DFT results

orthorhombic In3Ga2N5 (Imm2), neutral gallium antisite on the indium site (site 1 of 2), 30-site supercell, all Δμ = 0 relative to the elemental phases; vdW-DF2 (remark: doubtful: it includes the strain energy of another functional's geometry); formation energy -1.80 eV
monoclinic Y5HfP6 (C2/m), arsenic substituting for phosphorus (site 1 of 2), 1-in-18 replacement; DFT-r2SCAN; lattice constant a 6.864 Å; lattice constant b 11.88 Å; lattice constant c 6.863 Å; mean distance from the doped site to its 6 nearest neighbours 2.841 Å; change in volume per atom 0.437 %